Calculated properties

## Hf$_{2}$ZrNi$_{2}$Si$_{3}$ (#12)
r2SCAN+rVV10 results
mean density of states in a window of roughly ±0.4 eV centred on E$_{F}$: 0.485 states/eV per atom

## AuZn$_{5}$ (#189)
PBEsol+D3(BJ) results
mean density of states in a window of roughly ±0.4 eV centred on E$_{F}$: 0.168 states/eV per atom